- monoclinic ZrO2 (P21/c, No. 14), Ti incorporated on the Zr sublattice adjacent to an O monovacancy, lowest-energy structure taken separately for each charge: hybrid DFT (HSE06) (remark: not checked against measurements) relaxation volume for q = +1, E_F at the VBM -3.5 Å^3, relaxation volume of the defect with charge +1, electron chemical potential at the CBM -4.1 Å^3